## lutetium arsenate (LuAsO₄) (P4/nbm, no. 125)
DFT (r2SCAN) results
heat of formation: -2.57 eV atom⁻¹

## Fe₇N₂Tl (P4/mmm, no. 123)
DFT (LDA) results
remark: doubtful: it includes the strain energy of another functional's geometry
heat of formation: -0.22 eV atom⁻¹

## Co₆RhRu (Pmm2, no. 25)
MACE-MPA-0 (machine-learned potential) results
heat of formation: 0.09 eV atom⁻¹

## AlBa₂O₄ (I4/mmm, no. 139)
DFT-PBEsol results
heat of formation: -2.66 eV atom⁻¹